* (3-aminopropyl)triethoxysilane adsorbed on bare β-Mo2N(001), coverage 0.69 per nm², intact: r2SCAN+rVV10 (remark: the surface is metastable, as it has a lower form) shortest bond from adsorbate O to surface Mo 2.35 Å, shortest bond from adsorbate N to surface Mo 2.27 Å, largest change in C-O bond length on adsorption 0.050 Å, largest change in Si-O bond length on adsorption 0.038 Å, largest change in C-C bond length on adsorption 0.016 Å
* (101)-oriented α-cristobalite SiO2 with surface concentrations of 2.4 × 10¹⁴ OSi(CH3)3/cm² and 2.4 × 10¹⁴ OH/cm², C atom (in CH2O2; bonded to H and 2 O, and to C of the surface) of reacted HCOOH (turned into C2H5O2 (with CH3 from the slab, on Si)), coverage 0.61 × 10¹⁴ cm⁻²: HSE06 ΔSCF on r2SCAN+rVV10 geometries (remark: not checked against measurements; one of several forms of this termination; other products may be lower) core-level C 1s binding-energy shift (relative to C bonded to H and 2 O in gaseous HCOOH) -2.93 eV
* a-Si3N4 with 4.3 NH2/nm² and 4.3 NH/nm², reaction N-H* + Hf(NMe2)4 → N-Hf(NMe2)3* + HNMe2 (Hf(NMe2)4 = tetrakis(dimethylamido)hafnium) at a full inhibitor layer of acetylacetone (enol) (bound by Hacac + NH2* → C5H7O2* + NH3; 3.4 per nm²), less one molecule per cell,, supercell area of 1.16 nm²: r2SCAN+rVV10 (remark: not checked against measurements; its edge-sharing tetrahedra may be unusually reactive; one patch of a glass that a learned potential made; the slab has a lower form) transition-state energy (relative to the separated reactants) 1.14 eV, activation barrier (from the adsorbed state) 2.21 eV, shift of the transition-state energy by the inhibitor (inhibited less uninhibited surface, each at its best site) 2.05 eV, reaction energy (from the separated reactants to the adsorbed products) 0.68 eV, reaction energy (from the separated reactants to the separated products) 0.67 eV
* a free-standing (-111) film of 10 cation layers cut from monoclinic (P21/c) ZrO2, bare: r2SCAN+rVV10 (remark: not checked against measurements) spacing between cation layers 1 and 2 (counted from the surface, mean of both faces) 3.175 Å, spacing between cation layers 2 and 3 (counted from the surface, mean of both faces) 3.165 Å, spacing between cation layers 3 and 4 (counted from the surface, mean of both faces) 3.165 Å, spacing between cation layers 4 and 5 (counted from the surface, mean of both faces) 3.163 Å, spacing between cation layers 5 and 6 (counted from the surface, mean of both faces) 3.163 Å
* one Cs atom on free-standing monolayer 1H-WSe2 with one W vacancy: rev-vdW-DF2 on r2SCAN+rVV10 geometries (remark: the same calculation in r2SCAN+rVV10 missed its lab check) binding energy (at its deepest site, against the free atom, positive if bound) 2.74 eV, energy relative to the free atom (at the transition state for passing through) 2.08 eV, energy relative to an adatom on the pristine sheet (at its deepest site) -1.62 eV, energy relative to an adatom on the pristine sheet (at the transition state for passing through) 3.20 eV
* O2_ads → 2 O_ads on Ru(10-15) (C2H5 precoverage = 5.9 nm⁻²), A = 1.35 nm²: harmonic transition-state theory on RPBE//rev-vdW-DF2 (remark: the layer rearranges into a lower form than its reference; the layer has a lower arrangement that the search missed; the layer rearranges into a higher form than its reference, and a lower one may exist; the search may have missed a lower arrangement of the layer) log10 of the backward rate constant in s⁻¹ (300 °C, per site at unit coverages) -19.4
* reaction Al(EtCp)Cl2* → AlCl2* + (EtCp)* on Al/Ir-terminated IrAl(110): optB88-vdW//rev-vdW-DF2 (remark: this method puts whole depositions too far uphill) reaction energy (each species adsorbed separately) -0.08 eV
* amorphous In-Ga oxide (In:Ga = 3:1), Ga atom (with a share of the trapped electrons; neighbours O at 1.82, 1.88 and 2.00 Å; H at 1.55 Å; nearest metal Ga at 2.76 Å; 1.55 Å from the defect) at an O vacancy holding one H (charge -1; as H on metal; the missing O was bonded to 1 In and 2 Ga; nearest metals Ga at 1.7 Å, Ga at 1.9 Å, In at 2.0 Å, In at 3.2 Å and Ga at 3.2 Å): LAK ΔSCF on r2SCAN geometries (remark: not checked against measurements; a learned potential made the glass; it may ionize in a larger cell; metals trap two of the electrons, and in HSE06 such forms are almost never as stable as charge +1; without the cell's charged background, about 0.2 eV higher per unit of positive charge) core-level Ga 2p binding-energy shift (relative to its element's mean in the defect-free film) -0.10 eV
* monoclinic HfO2 [P21/c], interstitial Li, charge +1, C1 symmetry, atom: the defect's Li, with 5 O and 2 Hf as neighbours: HSE06 at r2SCAN's lattice single-atom (Einstein) wavenumber (stiffest axis, with all other atoms held) 704 cm-1
* free-standing (011) slab of monoclinic (P21/c) Hf0.5Zr0.5O2 with 12 cation layers, alternating Hf/Zr atomic layers, clean surfaces: r2SCAN+rVV10 (remark: not checked against measurements) effective coordination number in cation layer 1 (counted from the surface, mean of both faces) 5.25, effective coordination number in cation layer 2 (counted from the surface, mean of both faces) 6.4, effective coordination number in cation layer 3 (counted from the surface, mean of both faces) 6.8, effective coordination number in cation layer 4 (counted from the surface, mean of both faces) 6.75, effective coordination number in cation layer 5 (counted from the surface, mean of both faces) 6.8, effective coordination number in cation layer 6 (counted from the surface, mean of both faces) 6.7
* gaseous cyclohexanone: binary-encounter-Bethe (BEB) theory on Hartree-Fock orbitals with an ωB97M-V threshold peak total electron-impact ionization cross section 15.0 Å²
* aqueous species Zr(OH)(H2O)6³⁺, pent. bipyramidal, mult. = 1: ωB97M-V/SMD//B3LYP-D4 with no outer waters HOMO energy -12.417 eV, LUMO energy (may be a diffuse state) 0.234 eV, continuum solvation energy -1912.9 kJ/mol, dipole moment (about the center of mass) 9.84 D
* wurtzite AlN [P63mc], O interstitial defect, charge -1, spin 1/2, about Cs symmetry, nucleus: N with 4 Al at 1.77 to 2.05 Å and 1 O at 2.03 Å, with the most spin: r2SCAN on HSE06 geometries (remark: this charge is never the stable one) quadrupole coupling eQVzz/h of ¹⁴N 3.74 MHz, net spin on the atom (in its Voronoi cell) 0.577 electrons
* amorphous InGaZnO4 of low density (4.75 g/cm³), O atom (bonded to 1 In, 1 Ga and 1 Zn; 3.63 Å from the defect) at interstitial H (charge -1; as a hydroxyl; nearest metals Ga at 2.4 Å, In at 2.5 Å, Zn at 2.7 Å, In at 2.9 Å and In at 3.0 Å): LAK on r2SCAN geometries (remark: such values missed their lab check; a learned potential made the glass; metals trap two of the electrons, and in HSE06 such forms are almost never as stable as charge +1) quadrupole coupling C_Q of ¹⁷O 3.67 MHz
* Au [Fm-3m], vacancy-trapped hydrogen, H coordinated by 3 Au, vacancy formation energy included, H referenced to gas-phase H2: PBEsol on rescaled r2SCAN geometries (remark: not checked against measurements) solution energy (without zero-point energy) 1.00 eV, solution energy (with zero-point energy from r2SCAN) 1.02 eV
* amorphous Si4O5N2, reaction Si-O + HF → Si-F + H-O of one molecule with one Si-O bond, at one 1.62 Å bond picked as typical, with the attacked Si bonded to 4 O, and the leaving O to 2 Si at an angle of 131° to the bond, with the molecule beside it, before it reacts: r2SCAN+rVV10 (remark: a learned potential made the glass) distance from the attacked Si to the leaving O 1.64 Å, distance from the attacked Si to the molecule's F 3.76 Å, distance from the molecule's F to the transferred H 0.95 Å, distance from the leaving O to the transferred H 1.82 Å
* third transition state in the aqueous cleavage of the In-O bond of [In(OH)3-OSi(OH)3]⁻ (a cluster model of a silicate of In) by HCl, 3 further explicit waters, etchant at 1 mol/L, its parts already together, a path on which the metal first binds the new group; at this point: In-O breaks: B3LYP-D4/C-PCM In-O distance (bond to the leaving group) 3.145 Å, magnitude of the imaginary frequency 40 cm-1
* bixbyite In2O3 [Ia-3], N on O's site, neutral, 1 unpaired electron: r2SCAN displacement of N from the lattice site 0.15 Å
* (0001) Al0.25Ga0.75N capped with Al2O3, N atom (bonded to 3 Al at 1.91 to 1.95 Å and 1 Ga at 1.97 Å; 3.5 Å into the Al0.25Ga0.75N from the interface at the N face (000-1) of Al0.25Ga0.75N) in a stack: HSE06 ΔSCF (remark: atoms' shifts narrowly missed their lab check; one small model of the interface; the glass has partly ordered) core-level N 1s binding-energy shift (relative to the mean line inside the Al0.25Ga0.75N) -0.08 eV
* asymmetric Σ3 [1-10] tilt boundary of a (77-8)/(-1-14) bicrystal of bcc W: r2SCAN + Landauer transport (remark: this method missed its lab check; may not be converged) specific resistance 1.16 fΩ m², mean electron reflection probability (incident from the (77-8) grain) 49.1 %, mean electron reflection probability (incident from the (-1-14) grain) 50.7 %, Landauer conductance per area 0.4287 ×10¹⁵ S/m²
* H-transfer step from adsorbed CH2C(O)CHCO to the Co(0001) surface, CH2C(O)CHCO* → CHC(O)CHCO* + H*: rev-vdW-DF2 C-H distance in the transition state (breaking bond) 1.77 Å, magnitude of the transition state's imaginary frequency (rigid slab) 784 cm-1, net Bader charge on the adsorbate in the transition state -1.54 e, zero-point correction to the forward barrier -0.18 eV
* step from cyclo[C(CHCH2)CHCHCHCH]* and O* (initial state) to cyclo[C(CHCH)CHCHCHCH]* and OH* (final state) on the Ni(111) facet: optB88-vdW//rev-vdW-DF2 (remark: the same calculation in rev-vdW-DF2 missed its lab check) activation barrier from the separately adsorbed reactants 1.27 eV
* gaseous NbF: r2SCAN-D4//PBE0-D3(BJ) energy of the broken-symmetry triplet relative to the quintet 56.7 kJ/mol
* LaNiSb [P63/mmc], r2SCAN-relaxed structure: LAK mean Fermi velocity 4.01 ×10⁵ m/s